First-principles data

We ran r2SCAN+SOC on Ti₄InSiC₂ (space group P-6m2, no. 187) (remark: doubtful: it includes the strain energy of another functional's geometry) and found that its formation energy is -0.86 eV atom⁻¹.

We ran DFT-r2SCAN on Hf9Ti3Ga4N2 (space group I4mm) and found that its formation energy is -0.64 eV atom⁻¹.